{"compound": "Be2ZnCdSe3Te", "space_group": "Pmm2, #25", "method": "DFT (PBE)", "shear modulus (Hill average) [GPa]": 29.15, "Young's modulus (Hill average) [GPa]": 74.72, "highest zone-centre vibration of the computed cell [cm⁻¹]": 473.3, "energy of mixing from Be2Cd2Se3Te and Be2Zn2Se3Te in the Pmm2 structure [meV/atom]": 9.163, "Poisson's ratio (Hill average)": 0.281, "longitudinal speed of sound in a polycrystal [km/s]": 4.352}
{"compound": "WMoO2S2", "space_group": "P-6m2, #187", "system": "neutral Mo vacancy (VMo), 24-atom cell, chemical potentials of the pure elements", "method": "optB86b-vdW", "remark": "doubtful: it includes the strain energy of another functional's geometry", "defect formation energy [eV]": 4.5}
{"compound": "zinc-blende BP", "space_group": "F-43m", "system": "(110) surface, 6.4 Å film", "method": "HSE06 hybrid DFT", "calculated band gap [eV]": 1.4, "observed": "bulk BP (F-43m): band gap 2.1 eV (indirect)"}
{"compound": "RhCo", "space_group": "P-6m2", "system": "(11-20) surface, 7.9 Å film", "method": "DFT (PBEsol)", "work function [eV]": 4.5}
{"compound": "InAlP2", "space_group": "Cm", "method": "DFT (PBE)", "volume [Å³/atom]": 23}
{"compound": "Zn5SSe4", "space_group": "I-4m2", "method": "Stillinger-Weber (force field)", "remark": "without LO-TO splitting", "top optical phonon [cm-1]": 434}
{"compound": "hafnium titanium oxide HfTiO4", "space_group": "C2/m, #12", "system": "(100) surface plane, film 12.2 angstroms in thickness", "method": "r2SCAN+D3(BJ)-ATM", "calculated smallest direct gap [eV]": 2.625}
{"compound": "WMo6 intermetallic", "space_group": "C2/m, #12", "system": "(110) surface plane, film 12.9 angstroms in thickness", "method": "DFT (PBEsol)", "density of states within about 0.2 eV of the Fermi level [states/eV per atom]": 0.777}
{"compound": "Pb3S2Se", "space_group": "P-3m1, #164", "system": "neutral Se vacancy (VSe), calculated in a cell of 36 atoms", "method": "r2SCAN meta-GGA", "calculated widest gap near the Fermi level [eV]": 0.358, "calculated gap between filled and empty levels [eV]": 0.358}
{"compound": "yttrium holmium nitride YHo3N4", "space_group": "Pm-3m, #221", "method": "HSEsol", "net moment [μB/atom]": 1.5}
{"compound": "indium gallium arsenide In3GaAs4", "space_group": "Cm, #8", "method": "PBE+D3(BJ)", "volume [Å³/atom]": 27}
{"compound": "In2SeS", "space_group": "P63mc", "system": "sheet, 3 layers", "method": "r2SCAN+D3(BJ)", "remark": "doubtful", "ionization energy [eV]": 6.2}
{"compound": "Si2Se3S", "system": "sheet", "method": "DFT (PBE)", "ionization energy [eV]": 6.0}
{"compound": "Zn4Se2TeS", "space_group": "I-42m, #121", "system": "(100) surface plane, film 14.2 angstroms in thickness", "method": "DFT (PBEsol)", "ionization energy [eV]": 4.8}
{"compound": "copper chromium tin sulfide CuCrSnS4", "space_group": "Imma, #74", "method": "PBEsol+U", "largest spin moment on one atom [μB]": 3.114}
{"compound": "HgSbTe2", "space_group": "P-6m2, #187", "method": "MACE-MPA-0 (machine-learned potential)", "energy of formation [eV/atom]": 0.0}